Mn3Ni2O8 (space group C2/m, no. 12) was studied in HSE06 hybrid DFT, where its magnetic moment equals 0.38 Bohr magnetons per atom.
Within r2SCAN meta-GGA, CdTm2Ge2 (space group P4/mbm, no. 127) (remark: 4f moments left out) is found to have a magnetic moment of 0.00 Bohr magnetons per atom.
Within r2SCAN meta-GGA, Cu2Rh3Sb (space group P-62m, no. 189) is found to have a magnetic moment of 0.00 Bohr magnetons per atom.
Within r2SCAN meta-GGA, Ca2Li2Si5O13 (space group P-1, no. 2) is found to have a magnetic moment of 0.00 Bohr magnetons per atom.
CaGa (space group Cmcm) was studied in optB88-vdW, where its magnetic moment equals 0.00 Bohr magnetons per atom.
Within r2SCAN+rVV10, ScBiTeO6 (space group P-31c, no. 163) is found to have a magnetic moment of 0.00 Bohr magnetons per atom.
Ca3AuN (space group Pm-3m) was studied in r2SCAN meta-GGA, where its magnetic moment equals 0.00 Bohr magnetons per atom.
Within optB88-vdW, tetradymite-type Sb2Te2Se (space group R-3m, no. 166) is found to have a magnetic moment of 0.00 Bohr magnetons per atom.